First-principles data

Q: What does RPBE//rev-vdW-DF2 give for Ti(C6H6)2(NH3)(a) → Ti(C6H6)2(a) + NH3(a), TiN(100), N/Ti termination (remark: this method puts whole depositions too far uphill)?
A: The ΔEr (each adsorbed species calculated separately) is -0.75 eV.

Task: estimate the HSE06 hybrid DFT result for Pd on Al's site in wurtzite AlN [P63mc] (net spin 1 μB at charge +2 and 2 μB at charge +1) (remark: such barriers missed their lab check, and real ones can be far lower).
Answer: hole capture barrier Eb (classical, CCD, initial charge state q = +1) 0.06 eV and Marcus barrier height for hole trapping at the defect with charge +1 0.06 eV

Q: What does HSE06 ΔSCF on r²SCAN geometries give for the nearest metal to an H on metal at interstitial H (charge -1) in amorphous InGaZnO4 (cooled at 3 K/ps) (remark: not checked against measurements; a learned potential made the glass; without the cell's charged background, about 0.2 eV higher per unit of positive charge; some sites include a lasting rearrangement of the glass; most sites probably have a lower form)?
A: The mean core-level binding-energy shift ΔEB of Zn 2p (6 sites bonded to 4 O and 1 H, zero at the Zn average of the defect-free film) is -0.06 eV.

Q: What does r2SCAN meta-GGA give for intermetallic CuAl2 [I4/mcm] (C16 structure, in shear on (011) along [11-1], other stresses relaxed) (remark: this method missed its lab check)?
A: The ideal shear strength (ISS) taken as the first peak in true stress is 8.81 GPa and the ratio of ideal shear strength to shear modulus is 0.157.

Q: What does HSE06 on r²SCAN geometries give for an O atom (bonded to 2 In and 1 Zn; 2.75 Å from the defect) at interstitial H (charge -1; as H on metal; nearest metals Zn at 1.7 Å, In at 1.8 Å, In at 2.8 Å, In at 2.8 Å and Ga at 3.4 Å) in amorphous indium gallium zinc oxide with an atomic ratio of In:Ga:Zn = 3:1:2 (remark: such values missed their lab check; a learned potential made the glass; usually not the lowest form at this charge)?
A: The ¹⁷O quadrupolar coupling constant C_Q is 4.60 MHz.

Task: estimate the PBEsol ΔSCF on r²SCAN+rVV10 geometries result for a C atom (in C4H10AlO4; bonded to 3 H and C; one of 2 alike) of the adsorbed product of the step O-AlMe(OiPr)* + O3 → O-Al(OiPr)(OOOMe)* (earlier: AlMe2(OiPr) monomer binds at O-H and loses Me as CH4) on hydroxylated α-Al2O3(0001), with 15.3 bridging OH per nm² (coverage 0.73 per nm²) (remark: its lab check passed, but had no case like this; the product may have lower forms).
Answer: binding energy Eb of the carbon 1s level with respect to the vacuum level of the surface without adsorbates (calibrated to one measured line) 289.01 eV

Q: What does r2SCAN meta-GGA give for Nb on Si's site at the C core of the 30° Shockley partial in SiC [F-43m] (Burgers vector 1/6⟨112⟩, line along ⟨110⟩, glide plane (111), core structure: glide set, with its core atoms paired along the line, one defect per 12.3 Å of line)?
A: The dNN(Nb) at the dislocation core, q = +1 is 1.99 Å, the Löwdin charge on Nb at the dislocation core in charge state +1 is 1.23 e, the distance of the lowest-energy site from the dislocation core centre, charge state +1 is 2.7 Å and the excess Voronoi volume of its most stable site in the clean dislocation core, for charge state +1 is 4.5 %.

Q: What does GGA-PBEsol give for the band of the Si-O stretch of OH bonded to Si (mixed with the bend of OH bonded to Si; motion of the slab's own bonds; the lower in wavenumber of 2 such; 2 modes per cell) at the reacting site after the step O-Hf(C5H5)(OH)2* + H2O → O-Hf(OH)3* + CpH (earlier: HfCp(NMe2)3 binds at O-H and loses NMe2 as HNMe2, then H2O replaces the grafted group's NMe2 with OH, releasing HNMe2 (twice)) on α-cristobalite SiO2(101) surface with 4.9 single silanol groups per nm² (1.6 nm² cell) (remark: not checked against measurements; the product may have lower forms; rough, from few k-points)?
A: The absolute IR intensity A per cell (E ∥ surface, both directions summed) is 360 km/mol.